Computed values

| Formula | Case | Theory | Bader charge of the reacting V atom at the transition state [e] | Bader charge of the reacting Cl atom at the transition state [e] | Bader charge of the reacting H atom at the transition state [e] |
|---|---|---|---|---|---|
| silanol-terminated SiO2(101) in the α-cristobalite structure, α_OH = 4.9 OH/nm² (single silanols only) | reaction O-VOCl2* + H → O-VOCl* + HCl (ligand's removal by a hydrogen atom; following O-H* + VOCl3 → O-VOCl2* + HCl; the grafted V is bonded to one O of the surface), 1.63 nm² cell | r²SCAN+rVV10 | 2.12 | -0.45 | 0.02 |